First-principles data

- unsupported ultrathin film of rutile-phase GeO2 (P42/mnm) consisting of 8 cation planes parallel to (110), no adsorbates: one-shot HSE06 on r²SCAN+rVV10 orbitals and geometries (remark: not checked against measurements; the k-mesh can miss a band edge) electron affinity E_vac − EC (bulk EC, avg. of both faces) 5.69 eV
- alpha-quartz silica, Cu_i-Ga_Si associate, charge -1, spin 1/2, about C1 symmetry, nucleus: O with 2 Si at 1.60 to 1.72 Å and 1 Cu at 2.29 Å, 2.29 Å from the atom with the most spin: DD-PBE0 on HSE06 geometries (remark: this charge is never the stable one) ¹⁷O isotropic hyperfine coupling constant -196 MHz, anisotropic part b of the ¹⁷O hyperfine interaction (A∥ = a_iso + 2b) -21.2 MHz, e²qQ/h for ¹⁷O -4.85 MHz, net unpaired spin inside the atomic Voronoi polyhedron 0.143 electrons
- amorphous InGaZnO4 with a surface OH density of 6.9 nm⁻², surface Ga atom (bonded to 3 O, and to O of the adsorbate; 1.5 Å below the adsorbate-free surface's top heavy atom) beside the adsorbed product of the step O-SnBr3* + H2O → O-SnBr2(OH)* + HBr (earlier: SnBr4 binds at O-H and loses Br as HBr), surface coverage 0.86 nm⁻²: r²SCAN on r²SCAN+rVV10 geometries (remark: one small patch, and a learned potential made the glass; the surface is metastable, as it has a lower form; the product may have lower forms) Bader atomic charge q(Ga) in the electronic ground state 1.91 e, QTAIM charge of Ga in the presence of the core hole, including the hole's charge 2.30 e
- a free-standing (101) film of 6 cation layers cut from tetragonal (P42/nmc) Hf0.5Zr0.5O2, indexed on a 3.6 × 3.6 × 5.2 Å cell, Hf and Zr in alternate planes, with 2 H2O taken up on each face per 45 Å² cell: r²SCAN+rVV10 (remark: not checked against measurements; sensitive to the arrangement of H) interlayer relaxation between cation layers 1 and 2 relative to the bulk (numbered from the surface with the higher vacuum level) 0.6 %, interlayer relaxation between cation layers 2 and 3 relative to the bulk (numbered from the surface with the higher vacuum level) 0.3 %, interlayer relaxation between cation layers 3 and 4 relative to the bulk (numbered from the surface with the higher vacuum level) 0.4 %
- hafnon (hafnium silicate), Pt_i center: r²SCAN (remark: the spin is unsure; a lower state may be missing) number of unpaired electrons in the +4 charge state 0.0, number of unpaired electrons in the +3 charge state 1, number of unpaired electrons in the +2 charge state 0.0, number of unpaired electrons in the +1 charge state 1, number of unpaired electrons in the 0 charge state 0.0, number of unpaired electrons in the -2 charge state 0.0
- a 2-atom Co cluster on bare hexagonal La2O3(0001), lowest form found, unreacted with the surface: r²SCAN+rVV10 (remark: this method missed its lab check; the reference is hcp Co, though this method puts fcc lower) per-atom energy with the bulk metal as zero 2.45 eV
- 4H-SiC(0001) with each top Si singly capped by H, 12.2 H per nm² of which are replaced by Br, removal of one surface atom as SiBr4(g), in-plane supercell area: 0.98 nm2: rev-vdW-DF2//r²SCAN+rVV10 (remark: not checked against measurements; a rebuilt layer, which a real surface needn't reach; an upper bound; on the hexagonally stacked one of this polytype's two terraces) lowest-energy removal cost among the sites examined, any ligands taken off the surface -0.54 eV
- bare Ge(100), with buckled dimers (p(2×2)), N atom (bonded to 2 C and Zr; one of 2 alike) of intact adsorbed Zr(NMe2)4, coverage 0.78 per nm²: PBEsol ΔSCF on r²SCAN+rVV10 geometries (remark: its lab check passed, but had no case like this) BE(N 1s) relative to E_vac of the surface prior to adsorption (single-line experimental calibration) 403.10 eV
- hafnium nitride (space group Fm-3m, No. 225), Mg diffusion by exchange with a vacancy, substitutional on the Hf site, paired with V_Hf: RPBE on r²SCAN geometries (remark: the same calculation in r2SCAN missed its lab check) activation energy for diffusion with a frozen-in vacancy concentration 4.09 eV
- wurtzite aluminum nitride, V_Al-C_N associate, overall spin moment 0 μB when the defect charge is 0, 1 μB when it is -1, metastable arrangement when it is 0: HSE06 (remark: one charge is never the lowest (negative U); the same atoms are lower as another defect; a lower electronic state was found) generalized coordinate change ΔQ, charge states 0/-1 0.98 amu^½ Å, ΔR_max between charge states 0 and -1 0.08 Å
- gaseous RuCp(CO), name: carbonyl(cyclopentadienyl)ruthenium: binary-encounter-Bethe (BEB) theory on G0W0 levels//ωB97X-D3(BJ) (remark: not checked against measurements) total electron-impact ionization cross section at 50 eV 21.5 Å², total electron-impact ionization cross section at 70 eV 22.6 Å², total electron-impact ionization cross section at 100 eV 22.0 Å², total electron-impact ionization cross section at 200 eV 17.6 Å², total electron-impact ionization cross section at 500 eV 10.4 Å², total electron-impact ionization cross section at 1000 eV 6.36 Å²
- clean anatase TiO2(101), surface Ti atom (bonded to 5 O, and to N of the adsorbate; 0.3 Å below the adsorbate-free surface's top heavy atom) beside the adsorbed product of the step Ta(NMe2)5 → Ta(NMe2)4* + NMe2*, surface coverage 0.86 nm⁻²: r²SCAN ΔSCF on r²SCAN+rVV10 geometries (remark: its lab check passed, but had no case like this; the product may have lower forms; less sure, as electrons probably drifted into a level that the hole pulls down; less sure for a transition metal in a compound) Ti 2p3/2 core-level shift with respect to the substrate line -0.67 eV, final-state contribution to the Ti 2p3/2 core-level shift relative to the substrate peak -0.09 eV
- SiO2 on fully strained Si0.75Ge0.25(001) (a∥ = a_Si), Si dangling bond (backed by two Si and one Ge, a centre of the Pb family) with added O near the interface, d_int = 0.9 Å (in Si0.75Ge0.25, from interface #1): TASK (remark: one site in one model; shallow levels aren't counted; a lower structure may be missing; the passivant also bonds to other atoms; includes a wider rearrangement of the stack; its rebonding leaves an atom further out short of a bond) stable charge state at the VBM of Si0.75Ge0.25 0.00 e, stable charge state for the Fermi level at the Si0.75Ge0.25 conduction band minimum -1 e
- gaseous SbMe2(OiPr), name: isopropoxodimethylantimony: ωB97M-V without VV10//ωB97X-D3(BJ) (remark: not checked against measurements) isotropic static electronic polarizability 16.8 Å³
- the reaction Ti(CH3CH(CH3)O)4* → TiO(CH3CH(CH3)O)3* + CH3CHCH3* on N/Ti-terminated TiN(100): harmonic transition-state theory on rev-vdW-DF2 (remark: this method missed its lab check on barriers) 200 °C forward rate constant, log10(k/s⁻¹) 2.6, 300 °C forward rate constant, log10(k/s⁻¹) 4.6, 400 °C forward rate constant, log10(k/s⁻¹) 6.0, 300 °C reverse rate constant per site at unit coverages, log10(k/s⁻¹) 0.3, log10 of the reaction probability per incident gas molecule at 300 °C 0.0
- Ga vacancy with added H near the interface of Al2SiO5 on GaN(0001), 3.5 Å deep in GaN, interface 1, Ga-face (0001) GaN/Al2SiO5: HISS (remark: one site in one model; the defect moves or rebonds away from this site; includes a wider rearrangement of the stack; an unsure charge correction; not checked against measurements) binding energy Eb referenced to an isolated H atom, positive for a bound state, with the defect charge unchanged at +4 4.03 eV, binding energy Eb referenced to an isolated H atom, positive for a bound state, with the defect charge unchanged at +3 4.25 eV, binding energy (BE) relative to gas-phase atomic H (EF − E_VBM = 0 in GaN, positive means bound) 4.03 eV